| Compound | Space group | System | Functional | Defect formation enthalpy with the Fermi energy at midgap [eV] |
|---|---|---|---|---|
| WMoSe2S2 | P-6m2 | niobium atom occupying a tungsten lattice site, under the most favorable growth conditions for the defect | r²SCAN+rVV10 with HSE06 band edges | -0.50 |
| MgSiAsP | Cc | O on As's site, in the growth that favours it most | r²SCAN with HSE06 band edges | 2.34 |